DFT results

Crystal	Symmetry	Case	Method	Result
hexagonal Sr₆GaGe	P6̄	non-spin-polarized	r²SCAN	volume 38.5 Å³/atom
orthorhombic Ti₃ZnAl	Cmmm	-	r²SCAN	largest atomic moment 0.59 μB; magnetisation 0.00 T; size of the spin polarisation at Fermi level 0.0 %
cubic ScTe (scandium monotelluride)	Fm3̄m	-	r2SCAN+rVV10	formation energy -1.29 eV/atom
rhombohedral RbHS (rubidium hydrosulfide)	R3m	-	r²SCAN	volume 26.6 Å³/atom